DFT results

r²SCAN+U predicts that CuLa2MnO8Sr2 (P4/mmm) has a total magnetic moment per atom of 0.0 μB/atom.